According to rev-vdW-DF2, the reaction MoCpN* → MoN* + (Cp)* on Mo(110) (remark: this method puts whole depositions too far uphill) has a reaction energy (each species adsorbed separately) of 0.29 eV. At the r²SCAN+rVV10//rev-vdW-DF2 level, the reaction SiI* → I* + Si* on Si-terminated NiSi$_2$(111) (remark: not checked against measurements) shows a reaction energy (each species adsorbed separately) of -0.44 eV. According to RPBE//rev-vdW-DF2, the reaction Ru(cymene)(chd)* + O* → Ru(cyclo[CH2CHCHCHCHCH])(cymene)* + OH* on Ru(0001) (chd: 1,3-cyclohexadiene, cymene: p-cymene) (remark: this method puts whole depositions too far uphill) has a reaction energy (each species adsorbed separately) of -0.54 eV. At the ωB97M-V//r²SCAN+rVV10 level, the reaction [C4H12NSi]* + Mo(C6H6)2 → [C4H12NSi]Mo(C6H6)* + C6H6 at a full inhibitor layer of bis(dimethylamino)dimethylsilane (bound by SiMe2(NMe2)2 + H* → SiC4H12N* + C2H7N; 2.1 per nm²) on amorphous SiO2 with 4.1 OH per nm² (1.45 nm² cell) (remark: not checked against measurements; a structure isn't fully relaxed; one patch of a glass that a learned potential made; the slab has a lower form) shows a reaction energy (from the separated reactants to the separated products) of 1.86 eV. According to r²SCAN+rVV10, the reaction AlMe2(OiPr) → C5H12AlO* + H* (by C-H scission; AlMe2(OiPr) = isopropoxodimethylaluminium) at a full inhibitor layer of butanethiol (bound by BuSH → C4H9S* + ½ H2; 6.1 per nm²), less one molecule per cell, on bare Cu(111) (1.48 nm² cell) (remark: not checked against measurements; the inhibitors move aside, over an unknown barrier) has a reaction energy (from the separated reactants to the adsorbed products) of -0.52 eV.